Calculations on a Si dangling bond with three N back-bonds plus an added Br atom near the interface between Si3N4 and the polar faces of GaN (1.0 Å from the N-face GaN (000-1) interface (interface 2) into the amorphous Si3N4) with r²SCAN (remark: one site in one model; the site was built around H, so may be tight; a lower structure may be missing; the defect moves or rebonds away from this site; not checked against measurements) yield a passivation energy referenced to molecular Br2 (negative = exothermic, EF at mid-gap of GaN) of -0.45 eV and an energy of passivation by HBr with release of 1/2 H2 (exothermic if negative), Fermi level at mid-gap of GaN of 0.08 eV.